With r²SCAN, we obtain for AlY2La (P4/mmm) an absorption cross section per unit volume of a small sphere in water from 400 to 700 nm of 15 μm²/μm³ and an absorption cross section per unit volume of a small sphere in water from 700 to 1350 nm of 4.6 μm²/μm³. With r²SCAN, we obtain for Ga3Cu2Zr (Cmmm) an absorption cross section per unit volume of a small sphere in water from 400 to 700 nm of 12 μm²/μm³ and an absorption cross section per unit volume of a small sphere in water from 700 to 1350 nm of 6.1 μm²/μm³. Calculations on Re2SbO6 (C2/c) with r²SCAN yield an absorption cross section per unit volume of a small sphere in water from 400 to 700 nm of 15 μm²/μm³ and an absorption cross section per unit volume of a small sphere in water from 700 to 1350 nm of 13 μm²/μm³. With r²SCAN, we obtain for ZnV4 (I4/mmm) an absorption cross section per unit volume of a small sphere in water from 400 to 700 nm of 12 μm²/μm³ and an absorption cross section per unit volume of a small sphere in water from 700 to 1350 nm of 4.2 μm²/μm³. With r²SCAN+rVV10, we obtain for HfNTe (Pmmn) an absorption cross section per unit volume of a small sphere in water from 400 to 700 nm of 18 μm²/μm³ and an absorption cross section per unit volume of a small sphere in water from 700 to 1350 nm of 11 μm²/μm³. Calculations on YScMgAl (F-43m) with r²SCAN yield an absorption cross section per unit volume of a small sphere in water from 400 to 700 nm of 16 μm²/μm³ and an absorption cross section per unit volume of a small sphere in water from 700 to 1350 nm of 4.2 μm²/μm³. With r²SCAN, we obtain for IrLaGe2 (Cmcm) an absorption cross section per unit volume of a small sphere in water from 400 to 700 nm of 18 μm²/μm³ and an absorption cross section per unit volume of a small sphere in water from 700 to 1350 nm of 7.5 μm²/μm³. With r²SCAN, we obtain for AuPd4Nb (C2/m) an absorption cross section per unit volume of a small sphere in water from 400 to 700 nm of 9.9 μm²/μm³ and an absorption cross section per unit volume of a small sphere in water from 700 to 1350 nm of 3.6 μm²/μm³. With r²SCAN, we obtain for Ga3SrBa (Cmcm) an absorption cross section per unit volume of a small sphere in water from 400 to 700 nm of 19 μm²/μm³ and an absorption cross section per unit volume of a small sphere in water from 700 to 1350 nm of 5.4 μm²/μm³. Calculations on Zn3CuPt (C2/c) with r²SCAN yield an absorption cross section per unit volume of a small sphere in water from 400 to 700 nm of 22 μm²/μm³ and an absorption cross section per unit volume of a small sphere in water from 700 to 1350 nm of 3.0 μm²/μm³. Calculations on Ba3Au4Sb2 (C2/m) with r²SCAN+rVV10 yield an absorption cross section per unit volume of a small sphere in water from 400 to 700 nm of 20 μm²/μm³ and an absorption cross section per unit volume of a small sphere in water from 700 to 1350 nm of 5.6 μm²/μm³. With r²SCAN, we obtain for Ni2S (C2/c) an absorption cross section per unit volume of a small sphere in water from 400 to 700 nm of 18 μm²/μm³ and an absorption cross section per unit volume of a small sphere in water from 700 to 1350 nm of 6.1 μm²/μm³. Calculations on In2CoY6 (Fm-3m) with r²SCAN yield an absorption cross section per unit volume of a small sphere in water from 400 to 700 nm of 17 μm²/μm³ and an absorption cross section per unit volume of a small sphere in water from 700 to 1350 nm of 5.9 μm²/μm³. With r²SCAN, we obtain for BaAgAuSn2 (I-4m2) an absorption cross section per unit volume of a small sphere in water from 400 to 700 nm of 16 μm²/μm³ and an absorption cross section per unit volume of a small sphere in water from 700 to 1350 nm of 9.5 μm²/μm³. With r²SCAN, we obtain for GaIrMg (I4mm) an absorption cross section per unit volume of a small sphere in water from 400 to 700 nm of 8.8 μm²/μm³ and an absorption cross section per unit volume of a small sphere in water from 700 to 1350 nm of 4.0 μm²/μm³. With r²SCAN, we obtain for LaCuSi (P-6m2) an absorption cross section per unit volume of a small sphere in water from 400 to 700 nm of 17 μm²/μm³ and an absorption cross section per unit volume of a small sphere in water from 700 to 1350 nm of 6.6 μm²/μm³. With r²SCAN, we obtain for BaPd6In4 (P-6m2) an absorption cross section per unit volume of a small sphere in water from 400 to 700 nm of 23 μm²/μm³ and an absorption cross section per unit volume of a small sphere in water from 700 to 1350 nm of 5.2 μm²/μm³. Calculations on Al3PtPd (P3m1) with r²SCAN yield an absorption cross section per unit volume of a small sphere in water from 400 to 700 nm of 18 μm²/μm³ and an absorption cross section per unit volume of a small sphere in water from 700 to 1350 nm of 8.9 μm²/μm³. Calculations on Er2Ni2In (Cmmm) with r²SCAN yield an absorption cross section per unit volume of a small sphere in water from 400 to 700 nm of 19 μm²/μm³ and an absorption cross section per unit volume of a small sphere in water from 700 to 1350 nm of 5.9 μm²/μm³. With r²SCAN, we obtain for ScPdAgZn (F-43m) an absorption cross section per unit volume of a small sphere in water from 400 to 700 nm of 28 μm²/μm³ and an absorption cross section per unit volume of a small sphere in water from 700 to 1350 nm of 3.4 μm²/μm³. With r²SCAN, we obtain for AlCu2Ca2 (Immm) an absorption cross section per unit volume of a small sphere in water from 400 to 700 nm of 35 μm²/μm³ and an absorption cross section per unit volume of a small sphere in water from 700 to 1350 nm of 4.5 μm²/μm³. With r²SCAN, we obtain for Mg9LaSr2 (R-3m) an absorption cross section per unit volume of a small sphere in water from 400 to 700 nm of 23 μm²/μm³ and an absorption cross section per unit volume of a small sphere in water from 700 to 1350 nm of 4.4 μm²/μm³. With r²SCAN, we obtain for Ti5Si2Sb2 (Cmce) an absorption cross section per unit volume of a small sphere in water from 400 to 700 nm of 14 μm²/μm³ and an absorption cross section per unit volume of a small sphere in water from 700 to 1350 nm of 6.2 μm²/μm³. With r²SCAN, we obtain for Zn5IrMg6 (P2/m) an absorption cross section per unit volume of a small sphere in water from 400 to 700 nm of 11 μm²/μm³ and an absorption cross section per unit volume of a small sphere in water from 700 to 1350 nm of 2.3 μm²/μm³. Calculations on Ga3PtSc4 (P4/mmm) with r²SCAN yield an absorption cross section per unit volume of a small sphere in water from 400 to 700 nm of 16 μm²/μm³ and an absorption cross section per unit volume of a small sphere in water from 700 to 1350 nm of 3.9 μm²/μm³. Calculations on Au6CuSb (P4/mmm) with r²SCAN yield an absorption cross section per unit volume of a small sphere in water from 400 to 700 nm of 21 μm²/μm³ and an absorption cross section per unit volume of a small sphere in water from 700 to 1350 nm of 2.8 μm²/μm³. Calculations on MoTi3N4 (Pm-3m) with r²SCAN yield an absorption cross section per unit volume of a small sphere in water from 400 to 700 nm of 39 μm²/μm³ and an absorption cross section per unit volume of a small sphere in water from 700 to 1350 nm of 1.9 μm²/μm³. Calculations on Sn2Al3AgLa3 (P-62m) with r²SCAN yield an absorption cross section per unit volume of a small sphere in water from 400 to 700 nm of 13 μm²/μm³ and an absorption cross section per unit volume of a small sphere in water from 700 to 1350 nm of 3.9 μm²/μm³. With r²SCAN+rVV10, we obtain for AuTe2I (Pmma) an absorption cross section per unit volume of a small sphere in water from 400 to 700 nm of 20 μm²/μm³ and an absorption cross section per unit volume of a small sphere in water from 700 to 1350 nm of 3.7 μm²/μm³. With r²SCAN, we obtain for MnCu4Au5 (P4/mmm) an absorption cross section per unit volume of a small sphere in water from 400 to 700 nm of 29 μm²/μm³ and an absorption cross section per unit volume of a small sphere in water from 700 to 1350 nm of 2.0 μm²/μm³. With r²SCAN, we obtain for Ir2Ru3Ca2B4 (Fmmm) an absorption cross section per unit volume of a small sphere in water from 400 to 700 nm of 19 μm²/μm³ and an absorption cross section per unit volume of a small sphere in water from 700 to 1350 nm of 6.9 μm²/μm³. Calculations on NbTiCu6Te8 (P-4m2) with r²SCAN+rVV10 yield an absorption cross section per unit volume of a small sphere in water from 400 to 700 nm of 11 μm²/μm³ and an absorption cross section per unit volume of a small sphere in water from 700 to 1350 nm of 1.2 μm²/μm³.